Computed values

Q: What does hybrid DFT (HSE06) give for rutile molybdenum dioxide in P42/mnm (remark: doubtful: differences from other cells or methods may come from unequal k-meshes, smearings or other settings)?
A: The largest local spin magnetic moment μ_spin is 1.354 Bohr magnetons.

Q: What does DFT-PBEsol give for HgGeF6 in R-3?
A: The unit cell dimension a is 5.193 Å, the unit-cell parameter c is 14.19 Å, the density is 5.822 g cm⁻³ and the mean nearest-neighbour (NN) spacing is 1.877 Å.

Task: estimate the DFT (r2SCAN) result for Y6P3TeS2 in C2/m.
Answer: average volume per atom 23.4 Å^3/atom

Task: estimate the hybrid DFT (HSE06) result for PtGeSe2Te2 in P-1.
Answer: computed electronic band gap 0.00 eV

Task: estimate the optB86b-vdW result for Co2PtNi2 in C2/m.
Answer: density of states within about 0.2 eV of the Fermi energy 1.173 states/eV per atom, spin polarisation near the Fermi level -70.20 % and largest local spin magnetic moment μ_spin 1.689 Bohr magnetons

Q: What does GW (G0W0 from HSE06) give for chalcopyrite ZnGeAs2 in I-42d (at 2 GPa)?
A: The computed lowest direct bandgap is 1.537 eV.
When ZnGeAs2 (chalcopyrite, I-42d) at ambient pressure is measured, the band gap is 1.15 eV (300 K).

Task: estimate the DFT (r2SCAN) result for ordered In0.2Al0.8Sb in I-4m2.
Answer: reciprocal of the direction-averaged inverse hole effective mass 0.187 m₀

Task: estimate the AM05+U result for Cs2SrZnBr6 in Fm-3m.
Answer: B0 23 GPa

Task: estimate the DFT (LDA) result for Bi2STeI2 in P3m1.
Answer: electron band mass 0.99 m₀

Task: estimate the DFT (r2SCAN) result for TaNi2B2 in I4/mmm.
Answer: resistivity ρ at 300 K 12.6 μΩ cm

Task: estimate the DFT (r2SCAN) result for Y3Sc2GaN6 in P4/mmm.
Answer: reciprocal of the direction-averaged inverse hole effective mass 0.356 m₀

Q: What does hybrid DFT (HSE06) give for Ba2LaNbO6 in C2/m (+1% [100] uniaxial strain)?
A: The longest La bond length in the first coordination shell is 2.404 Å and the average transverse strain is -0.284 %.